Calculated properties

[GGA-PBE] GaAlAsBi (#160): density of electronic states g(E) within roughly 0.4 eV on either side of the Fermi level = 0.065 states/eV per atom
[GGA-PBE] TaPtAs₂Br₂ (#6), 2D slab, 1 ML (remark: doubtful): vacuum work function = 4.73 eV